Computed values

Ti substituting for Al at the Σ5 (210)[001] symmetric tilt grain boundary in L1_2-Al3Sc (replacing Al at the most compressed boundary site, coverage of one solute atom per 1.12 nm²) was studied in DFT (r2SCAN) (remark: not checked against measurements), where its segregation energy E_seg (zero: solute substituting in bulk Al3Sc, negative: bound) equals -0.32 eV.